## triclinic Dy2PdGeO6 (P-1)
r2SCAN meta-GGA results
remark: 4f moments left out
magnetic moment per atom: 0.0 μ_B/atom